Computed values

When t-tellurium (+2% biaxial strain parallel to (0001), zero out-of-plane strain) is calculated with GGA-PBE, the lowest zone-center optical phonon frequency (negative if imaginary) is 78.79 cm^-1.
When hexagonal InGaSeTe in P-6m2, hexagonal is calculated with LDA (remark: doubtful: it includes the strain energy of another functional's geometry), the formation energy from the elements is -0.4 eV atom⁻¹.
When monoclinic InCu7O4 in C2/m, monoclinic is calculated with LDA+U, the effective mass of electrons is 0.24 m_0.
When TaZrSi2 in Pmc21 (on the lattice of HfZrSi2) is calculated with GGA-PBE, the density of states within about 0.2 eV of the Fermi energy is 0.474 states/eV per atom.